DFT results

Q: What does HSE06@PBE give for TaNbO5 in P2/m (+2.25% shear strain between [010] and [100]) (remark: doubtful: the cells may differ in a second way, such as a distortion that only some of them made, so their differences needn't come from the stated change)?
A: The calculated band gap is 3.85 eV.